DFT results

Q: What does DFT (r2SCAN) give for an O atom (bonded to 3 In and 1 Ga; 3.42 Å from the defect) at an O vacancy (charge 0; the missing O was bonded to 4 In; nearest metals In at 1.8 Å, In at 2.0 Å, In at 2.4 Å, In at 2.6 Å and In at 3.3 Å) in amorphous oxide of In and Ga in the atomic ratio 3:1 (remark: such values missed their lab check; a learned potential made the glass; it may ionize in a larger cell; the sign means little, as η is near 1)?
A: The quadrupole coupling C_Q of ¹⁷O is 1.43 MHz and the field-gradient asymmetry η is 0.92.

Task: estimate the LAK on r2SCAN geometries result for an O atom (bonded to 3 In and 1 Zn at 2.04 to 2.22 Å) in amorphous phase of In-Ga-Zn-O with 5:1:6 cation stoichiometry (quenched, defect-free, sample ID 5) (remark: such values missed their lab check; a learned potential made the glass).
Answer: quadrupole coupling C_Q of ¹⁷O 2.27 MHz

Task: estimate the HSE06 on r2SCAN geometries result for an O atom (bonded to 1 Ga and 3 Zn; 3.04 Å from the defect) at an O vacancy (charge 0; the missing O was bonded to 1 Ga and 3 Zn; nearest metals Zn at 1.6 Å, Zn at 1.7 Å, Ga at 1.8 Å, Zn at 2.3 Å and Zn at 3.5 Å) in amorphous oxide of Ga and Zn in the atomic ratio 1:2 (remark: such values missed their lab check; a learned potential made the glass).
Answer: quadrupole coupling C_Q of ¹⁷O 3.71 MHz

Task: estimate the LAK on r2SCAN geometries result for an O atom (of a hydroxyl; neighbours Ga at 2.10 Å (which has 5 O), In at 2.19 Å (6 O), In at 2.28 Å (6 O); H at 0.975 Å; 0.98 Å from the defect) at interstitial H (charge +1; as a hydroxyl; nearest metals In at 2.5 Å, Ga at 2.7 Å, In at 2.7 Å, In at 2.8 Å and Ga at 2.9 Å) in amorphous oxide of In and Ga in the atomic ratio 1:1 (remark: such values missed their lab check; a learned potential made the glass).
Answer: quadrupole coupling C_Q of ¹⁷O -5.68 MHz and field-gradient asymmetry η 0.58